Calculated properties

Task: estimate the rev-vdW-DF2 result for Al(CH3)3 adsorbed on the Mo(110) surface precovered with 5.3 × 10^14 Br atoms/cm² (cell cross-section 1.12 nm^2) (remark: the layer rearranges into a higher form than its reference, and a lower one may exist; an adsorbed state may be short-lived).
Answer: net atoms-in-molecules (AIM) charge of the adsorbate -0.03 e, change in work function due to adsorption -0.14 eV and highest-frequency harmonic mode of the adsorbate 3018 cm-1